formula  space group  system  method  average binding energy of interstitial Li [eV]  average Li insertion potential vs. Li metal [V]  volume increase of the Li-filled structure relative to the unfilled host [%]  energy of the Li-filled structure relative to competing phases [meV per atom]
Ni$_{4}$MgO$_{8}$  R3m  element: Li  r2SCAN+U  4.85  4.85  1.5  17